DFT results

Task: estimate the hybrid DFT (HSE06) result for La₆GeSe₅ (space group C2/m).
Answer: electronic DOS in a window of about ±0.4 eV centered on the Fermi energy 0.400 states/eV per atom

Q: What does r2SCAN+rVV10+SOC give for the neutral Au vacancy (site 3 of 3) in NiAu₅Cu₆ intermetallic (space group Cmmm) (supercell of 36 atoms)?
A: The electronic DOS in a window of about ±0.4 eV centered on the Fermi energy is 0.349 states/eV per atom.

Task: estimate the vdW-DF-cx result for a neutral Fe-on-Ni antisite (next to 4 B, 1 Fe and 10 Ni) in FeNi3B2 (space group C2) (36-atom cell).
Answer: electronic DOS in a window of about ±0.4 eV centered on the Fermi energy 0.731 states/eV per atom, spin polarisation near the Fermi level -26.85 %, M_tot per cell 14.93 Bohr magnetons and largest local spin magnetic moment μ_spin 1.982 Bohr magnetons

Q: What does SCAN give for a neutral Zn-on-Y antisite defect (14-fold site) in Y₃RhZn₂ intermetallic (space group P4/mmm) (supercell of 24 atoms)?
A: The electronic DOS in a window of about ±0.4 eV centered on the Fermi energy is 0.623 states/eV per atom.

Task: estimate the DFT (r2SCAN) result for the neutral O vacancy in scandium indium oxide Sc₃InO (space group Pm3̄m) (supercell of 35 atoms).
Answer: electronic DOS in a window of about ±0.4 eV centered on the Fermi energy 0.757 states/eV per atom

Q: What does GAM give for Sr2Ca2La4In7Sn (space group Cm) (close pair)?
A: The electronic DOS in a window of about ±0.4 eV centered on the Fermi energy is 0.850 states/eV per atom.

Q: What does HISS give for a neutral Nb-on-Al antisite (8-fold site) in NbCo2Al3 (space group P4/mmm) (24-atom cell)?
A: The electronic DOS in a window of about ±0.4 eV centered on the Fermi energy is 0.356 states/eV per atom.

Task: estimate the WC result for Sr6Cu5AgZn6 (space group P-6).
Answer: electronic DOS in a window of about ±0.4 eV centered on the Fermi energy 0.580 states/eV per atom

Task: estimate the DFT (r2SCAN) result for a Rh substitutional on In in blue gold (AuIn₂) (substituted fraction x = 1/16) (remark: doubtful).
Answer: electronic DOS in a window of about ±0.4 eV centered on the Fermi energy 0.394 states/eV per atom

Q: What does DFT (r2SCAN) give for Si4GeSn3 (space group Pmm2)?
A: The electronic DOS in a window of about ±0.4 eV centered on the Fermi energy is 0.048 states/eV per atom.

Task: estimate the DFT (r2SCAN) result for Sr2Au2Sn (space group C2/m).
Answer: electronic DOS in a window of about ±0.4 eV centered on the Fermi energy 0.292 states/eV per atom

Q: What does DFT (r2SCAN) give for a neutral Ti vacancy in Ti6Ni7Al16 (space group Fm-3m) (29-atom cell)?
A: The electronic DOS in a window of about ±0.4 eV centered on the Fermi energy is 0.458 states/eV per atom.

Task: estimate the r2SCAN+rVV10 result for a sheet of CoO2.
Answer: electronic DOS in a window of about ±0.4 eV centered on the Fermi energy 0.614 states/eV per atom, spin polarisation near the Fermi level -93.28 % and largest local spin magnetic moment μ_spin 0.713 Bohr magnetons

Q: What does hybrid DFT (HSE06) give for a neutral Ge-on-Si antisite defect in Ba₂CuGeSi₂ (space group Fmmm) (supercell of 24 atoms)?
A: The electronic DOS in a window of about ±0.4 eV centered on the Fermi energy is 0.212 states/eV per atom.

Task: estimate the DFT (r2SCAN) result for a Si substitutional on Ga in Hf₄GaC₂Se (space group P6̄m2) (substituted fraction x = 1/4).
Answer: electronic DOS in a window of about ±0.4 eV centered on the Fermi energy 0.243 states/eV per atom

Task: estimate the DFT (r2SCAN) result for a Cd substitutional on Co in L21 Co₂FeAl (substituted fraction x = 1/16).
Answer: electronic DOS in a window of about ±0.4 eV centered on the Fermi energy 0.275 states/eV per atom, spin polarisation near the Fermi level 22.25 %, M_tot per cell 43 Bohr magnetons and largest local spin magnetic moment μ_spin 3.042 Bohr magnetons